Calculations on the band of the bend of OH bonded to In (mixed with the torsion of OH bonded to Si; the lower in wavenumber of 2 such; one mode per cell) at the reacting site after the step In-O-H* + HfCl4 → In-O-HfCl3* + HCl (earlier: InMe3 binds at O-H and loses Me as CH4, then H2O replaces the grafted group's Me with OH, releasing CH4 (twice)) on α-cristobalite SiO2(101) with 4.9 single silanols per nm² (1.6 nm² cell) with PBEsol (remark: such values missed their lab check in r2SCAN+rVV10; another conformer than in r2SCAN+rVV10; the product may have lower forms) yield a harmonic wavenumber of 793 cm-1.